First-principles data

With DFT-HSE06, we obtain for the C-Hf pair (C_N–Hf_Si) in beta-Si3N4 a binding energy of the complex for Fermi level at the valence band maximum (energy cost of separating the pair) of -0.42 eV, a binding energy of the complex for Fermi level in the middle of the gap (energy cost of separating the pair) of -0.30 eV and a binding energy of the complex for neutral pair from neutral constituents (energy cost of separating the pair) of -0.56 eV.
Calculations on a neutral vacancy on the Cu sublattice in Sc-Cu-Sn compound ScCu4Sn (F-43m, cubic) (Cu-rich regime) with DFT-r2SCAN yield a ΔEf of 0.45 eV.
Calculations on Cl on the O site in orthorhombic InLaO3 (Wyckoff position 4c at (0.46, 0.25, 0.61), growth conditions giving the defect its lowest formation energy) with r2SCAN with HSE06 band edges yield a formation energy at the VBM for charge state +1 of -0.37 eV, a formation energy at the VBM for charge state 0 of 3.93 eV and a formation energy at the VBM for charge state -1 of 8.68 eV.
Calculations on BiSiTe3 (P-31m, trigonal) with r2SCAN+rVV10 yield a distance to the convex hull of 0.0 meV/atom, a cohesive energy (E_coh) of 3.19 eV atom⁻¹, a mass density of 6.12 g/cm^3 and a formation enthalpy with spin-orbit coupling of -0.174 eV atom⁻¹.